PBEsol on r2SCAN+rVV10 geometries run on perovskite cell of 4 SrTiO3 units with 1 of its strontium atoms replaced by barium, (110) film at -2% biaxial strain, space group Pmm2, pseudocubic axes a ≤ b (remark: not checked against measurements; for one orientation of the dopants; its symmetry isn't settled) finished: average BEC of Ba along a = 2.78 e, mean Born effective charge Z*_bb of Ba = 2.78 e, average c-axis Born charge of barium = 2.74 e, average BEC of Sr along a = 2.58 e, mean Born effective charge Z*_bb of Sr = 2.58 e, average c-axis Born charge of strontium = 2.57 e
PBEsol on r2SCAN+rVV10 geometries run on perovskite SrTiO3 with 3 Ba for Sr in 4 formula units, lowest arrangement found, (111) film at +2% biaxial strain, space group Pm, pseudocubic axes a ≤ b ≤ c (remark: not checked against measurements; for one orientation of the dopants) finished: average BEC of Ba along a = 2.77 e, mean Born effective charge Z*_bb of Ba = 2.78 e, average c-axis Born charge of barium = 2.78 e, average BEC of Sr along a = 2.61 e, mean Born effective charge Z*_bb of Sr = 2.61 e, average c-axis Born charge of strontium = 2.61 e